When the Mg_Zn–O_i pair in monoclinic InGaZnO4 (P2/m, #10) (Ga and Zn ordered in rows, charge +1, spin 1/2, about Cs symmetry, nucleus: In with 5 O at 2.07 to 2.20 Å, 2.59 Å from the atom with the most spin) is calculated with DD-PBE0 on HSE06 geometries, the ¹¹⁵In nuclear quadrupole coupling constant is 198 MHz and the Voronoi atomic spin population ρ is -0.003 electrons. When the point defect Mn_In in bixbyite In2O3 (charge 0, spin 2, on the In site with 6 O at a mean 2.19 Å, about C2 symmetry, nucleus: In with 6 O at 2.13 to 2.28 Å, 3.77 Å from the atom with the most spin, mean of 2 alike) is calculated with HSE06 hybrid DFT, the ¹¹⁵In nuclear quadrupole coupling constant is 173 MHz, the EFG asymmetry parameter η is 0.63, the Voronoi atomic spin population ρ is 0.002 electrons, the atomic s spin population ρ_s (PAW sphere) is 0.002 electrons and the site-projected net spin of p character (PAW sphere) is 0.001 electrons.